Computed values

formula	space group	functional	remark	mixing energy relative to Hf2SSe2Te and Ti2SSe2Te in the Pm structure [meV per atom]
ordered Hf0.75Ti0.25S0.5SeTe0.5	Cm	PET-MAD-S 1.6 (machine-learned potential)	doubtful: it includes the strain energy of another functional's geometry	14.70